Crystal; Case; Method; Remark; Initial-state Hf 4f ΔBE referenced to the defect-free host (1 atom, distance to defect center 2.7 Å, algebraic minimum over 2 nonequivalent sites at that distance) [eV]; Initial-state chemical shift of the hafnium 4f binding energy, referenced to the perfect lattice, for the atom with the higher value of 2 distinct kinds lying 2.7 Å from the centre of the defect [eV]; Hf 4f binding energy shift relative to defect-free bulk in the initial-state approximation (single atom 3.0 Å from the defect centre) [eV]
monoclinic HfO2; defect pair of a Zr substitutional on Hf and a Li interstitial defect (Zr_Hf–Li_i), charge +1; DFT (r2SCAN); such values missed their lab check, which had only other elements; 0.20; 0.26; 0.19